First-principles data

r2SCAN, against HSE06's band edges predicts that an Al interstitial (Al_i) in β-SiC has a depth ΔE of the deepest defect level from the closer of Ec and Ev of 0.54 eV.
r2SCAN+rVV10 gives Bi16Ge16TcTe47 (P1) a shear modulus μ of 12 GPa and a Young's modulus of elasticity of 31 GPa.
the study of adsorption in HSE06+D4 (starting from r2SCAN+rVV10's structures) gives the (0 1 0) surface of AgAsSe3F6 (C2/m) an E_ads of CO (HSE06+D4) of -0.28 eV.
r²SCAN gives ScZr5N4 (C2/m) a magnetization M of 0.00 μB per atom.
r²SCAN gives the (001) surface of Fe5Al6 (I4/mmm) (slab: large) an E_ads(H) from r2SCAN of -0.14 eV, an E_ads(N) from r2SCAN of -0.97 eV and an E_ads(H) − E_ads(N) (r2SCAN) of 0.823 eV.
r²SCAN predicts that Ba2CuWO6 (I4/mmm) has a formation energy of -2.50 eV per atom.
r²SCAN gives Ta4Fe4Si7 (I4/mmm) a bulk modulus K of 207 GPa.
HSE06 predicts that AgInSiS4 (I-4) has a computed Eg (direct) of 3.25 eV and a computed Eg (with SOC) of 2.90 eV.